compound	space group	theory	calculated electronic band gap [eV]
trigonal TlPd2Se3 (thallium palladium selenide)	P-3m1, #164	HSE	0.11